First-principles data

1. YAl3N4 (Cm), gadolinium dopant on an yttrium site (Gd_Y), atomically ordered alloy: r2SCAN meta-GGA Bader charge of the Gd atom in charge state 0 1.82 e